{"compound": "GaAl3P2As2(11-20) surface", "space_group": "P3m1, no. 156", "system": "9.8 Å film", "method": "DFT-LDA", "electron affinity [eV]": 4.04}
{"compound": "YS2(001) surface", "space_group": "P2_1/c, no. 14", "system": "7.7 Å film", "method": "DFT-LDA", "electron affinity [eV]": 4.59}
{"compound": "Li2SrSe2(11-20) surface", "space_group": "P-3m1, no. 164", "system": "12.9 Å film", "method": "DFT (r2SCAN)", "electron affinity [eV]": 1.67}
{"compound": "TlMnSbI6(11-20) surface", "space_group": "P312, no. 149", "system": "3.8 Å film", "method": "HISS", "electron affinity [eV]": 4.14}
{"compound": "CsICl6", "space_group": "R-3m", "system": "(11-20) surface, 15.0 Å film", "method": "DFT (r2SCAN)", "electron affinity [eV]": 5.06}
{"compound": "In2GaP2As(010) surface", "space_group": "Cm, no. 8", "system": "4.1 Å film", "method": "r2SCAN+D3(BJ)-ATM", "electron affinity [eV]": 3.52}
{"compound": "MgMn2F6(0001) surface", "space_group": "R-3, no. 148", "system": "10.1 Å film", "method": "r2SCAN+rVV10", "electron affinity [eV]": 3.15}
{"compound": "RaAg2SnSe4(010) surface", "space_group": "I222, no. 23", "system": "11.3 Å film", "method": "BEEF-vdW", "electron affinity [eV]": 4.39}